ZrCo2 (Fd-3m): theory against experiment

### Debye temperature
| source | value | notes |
|---|---|---|
| GGA-PBEsol | 474.9 K | calculated |
| EAM (force field) | 384.7 K | calculated |
| SevenNet-0 (machine-learned potential) | 324.5 K | calculated |
| r²SCAN | 465.2 K | calculated |
| expt. | 420 K | from elastic constants |